DFT results

Q: What does AFQMC give for HgF [I4/mmm]?
A: The cohesive energy is 2.003 eV/atom.

Task: estimate the AFQMC result for ordered Rb0.5Na0.5MgP [P4mm].
Answer: cohesive energy 2.744 eV/atom

Task: estimate the AFQMC result for Al2STe2 [Imm2].
Answer: cohesive energy 3.771 eV/atom

Q: What does AFQMC give for Mg2PbS3 [P-3m1]?
A: The cohesive energy is 3.907 eV/atom.

Task: estimate the AFQMC result for AsSeCl [P21/m].
Answer: cohesive energy 2.679 eV/atom

Task: estimate the AFQMC result for InGaSSe2 [R3m].
Answer: cohesive energy 3.490 eV/atom

Task: estimate the AFQMC result for ordered In0.25Al0.75P0.5As0.5 [Cmm2].
Answer: cohesive energy 3.864 eV/atom

Task: estimate the AFQMC result for MgAs2O4 [C2/m].
Answer: cohesive energy 4.354 eV/atom

Task: estimate the AFQMC result for InZnPTe [R3m].
Answer: cohesive energy 2.916 eV/atom

Q: What does AFQMC give for Ca3BN3 [P4/mmm]?
A: The cohesive energy is 4.898 eV/atom.

Q: What does AFQMC give for K2CN2 (potassium cyanamide) [C2/m]?
A: The cohesive energy is 4.330 eV/atom.